Computed values

Crystal & Space group & System & Method & Remark & Result \\
\hline
bare TiN(100) slab & - & bis(cyclopentadienyl)ruthenium adsorbed on a full inhibitor layer of butylphosphonic acid (bound by BuPO3H2 → PC4H10O3* + ½ H2; 5.6 per nm²), supercell area of 1.78 nm² & transition-state theory on r2SCAN+rVV10 & not checked against measurements; its electronic state is in doubt; with estimated vibrations & log10(k$_{des}$/s⁻¹) for molecular desorption at 150 °C 12.3 \\
Os$_{2}$Al$_{3}$ & I4/mmm, no. 139 & structure optimized with r2SCAN & HSE06 + Boltzmann transport with a constant mean free path & the same calculation in r2SCAN missed its lab check; so anisotropic that a polycrystal's value can lie far from the mean & low-field Hall coefficient R$_{0}$ for H ∥ a at T = 295 K 2.27 ×10⁻¹⁰ m³/C; 295 K low-field ordinary Hall coefficient (B along c, electrons negative, holes positive) 4.13 ×10⁻¹⁰ m³/C; direction-averaged initial slope dρ_H/dB of the ordinary Hall resistivity at 295 K (negative if electron-like) 2.89 ×10⁻¹⁰ m³/C \\
rutile germanium dioxide & - & N at the O position & r2SCAN with HSE06 band edges & the host's gap may be too narrow; this method missed its lab check & (0/-) acceptor level above the valence band 2.39 eV; (0/-) acceptor level below the conduction band 1.37 eV \\
the reaction CHNH2* → CNH2* + H* on Ru(0001) & - & - & harmonic transition-state theory on r2SCAN+rVV10//rev-vdW-DF2 & the same calculation in rev-vdW-DF2 missed its lab check on barriers & log10 of the forward rate coefficient in s⁻¹ at 200 °C 13.0; log10 of the forward rate coefficient in s⁻¹ at 300 °C 13.1; log10 of the forward rate coefficient in s⁻¹ at 400 °C 13.1; log10 of the backward rate constant in site⁻¹ s⁻¹ at 300 °C and unit coverages 5.5 \\
a-GaZnO (Ga:Zn = 5:1) & - & Ga atom (bonded to 5 O; 3.61 Å from the defect) at interstitial H (charge +1; as a hydroxyl; nearest metals Ga at 2.4 Å, Ga at 2.6 Å, Ga at 2.6 Å, Ga at 2.8 Å and Ga at 3.4 Å) & HSE06 on r2SCAN geometries & such values missed their lab check; a learned potential made the glass; includes a lasting rearrangement of the glass & ⁷¹Ga NMR quadrupolar coupling parameter C_Q 15.3 MHz \\
rock-salt MgO supercell with 2 of its 16 Mg atoms replaced by Be & - & one quasi-random supercell, film orientation: (001), lattice clamped to: TiN, film space group: P1 & r2SCAN+rVV10 & not checked against measurements & computed band gap 5.34 eV \\
clean W(110) & - & ordered monolayer of the amine C8H19N (R-NH2 → RNH2*, R = octyl), surface density 4.72 molecules per nm², 1 in each cell & rev-vdW-DF2 & not checked against measurements & reaction energy per molecule relative to the uncoated surface and gas-phase molecules (negative = favorable) -1.70 eV; energy change per unit area on reaction of the gas with the uncoated surface (negative if energy is released) -8.0 eV/nm²; work function of the unfunctionalized surface 5.09 eV \\
the gas-phase dissociative electron attachment e⁻ + Se2 → Se⁻ + Se & - & parent molecule: diselenium & CCSD(T)//ωB97X-D3(BJ) & not checked against measurements & thermodynamic threshold (T = 0 K) 1.24 eV \\
monoclinic hafnium oxide & P2$_{1}$/c, no. 14 & interstitial N, charge 0, at a 3-fold site of O, C1 symmetry, local vibrational mode: the only one, mainly a stretch of O-N & r²SCAN & its lab check passed, but had no case like this & change in harmonic vibrational frequency on ¹⁵N labelling of the ¹⁴N atom of the defect -16.1 cm⁻¹; Δω$_{harm}$ (¹⁶O → ¹⁸O at an O site 1.40 Å from the defect N) -28.3 cm⁻¹ \\
diamond cubic silicon & Fd$\bar{3}$m, no. 227 & substitutional Zn impurity, charge 0, spin 1, about C3v symmetry, nucleus: Zn with 4 Si at 2.34 to 2.45 Å, part of the defect and with the most spin & r2SCAN on HSE06 geometries & the ground state is unsure; sensitive to the k-mesh & net spin within the atom's Voronoi cell 0.207 electrons \\
a-InGaZnO$_{4}$ at a low density of 5.24 g/cm³ & - & In atom (bonded to 5 O; 3.74 Å from the defect) at an O vacancy holding one H (charge +1; as H on metal; the missing O was bonded to 1 In, 1 Ga and 1 Zn; nearest metals Ga at 1.5 Å, Zn at 2.4 Å, In at 3.3 Å, Zn at 3.4 Å and Zn at 3.4 Å) & HSE06 on r2SCAN geometries & such values missed their lab check, which had only other elements; a learned potential made the glass & quadrupole coupling constant C_Q of ¹¹⁵In 229 MHz \\
a-ZrO$_{2}$-coated a-Al$_{2}$O$_{3}$ & - & model's 4 O atoms bonded to three Al and one Zr in the amorphous Al2O3 in a stack & PBEsol on HSE06 geometries & atoms' shifts narrowly missed their lab check; one small model of the interface; includes this model's interface dipole & mean initial-state O 1s binding energy shift relative to the average in the amorphous ZrO$_{2}$ interior -0.07 eV; lowest initial-state contribution to the oxygen 1s chemical shift from the mean peak position inside the amorphous ZrO$_{2}$ -0.43 eV; maximum initial-state O 1s XPS chemical shift, measured from the mean peak position inside the amorphous ZrO$_{2}$ 0.23 eV \\